First-principles data

At the MACE-MPA-0 (machine-learned potential) level, a 2D sheet of Hf$_{3}$Zr$_{2}$S$_{6}$Te$_{4}$ [#8] (1 layer) (remark: doubtful: it includes the strain energy of another functional's geometry) shows a formation energy per atom of -1.28 eV per atom.

At the r²SCAN level, Mg$_{2}$Zn$_{4}$Se$_{4}$TeS [#8] shows a formation energy per atom of -0.99 eV per atom.

According to GGA-PBEsol, RaF2 [Fm-3m] has a formation energy per atom of -3.78 eV per atom.

At the PET-OMat-S (machine-learned potential) level, TiV$_{2}$Cr [#123] shows a formation energy per atom of 0.01 eV per atom.